Simulation summary

Within r²SCAN+rVV10, a capacitor at V = 0 (film: wurtzite Al$_{0.67}$Sc$_{0.33}$N (0001), both electrodes: TiN (111) with Ti termination) (8 cation planes thick, ordered alloy with zigzag chains of the rarer cation, rock-salt TiN strained to fit the film, abrupt single-domain model, with Nb in place of the metal of the electrode's first plane at its top interface, polarized away from the top interface, at the interface that the polarization points away from) (remark: not checked against measurements; the electrode is strained by up to 5.6%) is found to have a Sc(film)–Nb(electrode) contacts per unit interface area of 14.5 per nm², a d$_{min}$(Sc_film–Nb_electrode) of 2.77 Å and an avg. contact length, film Sc to electrode Nb of 3.26 Å.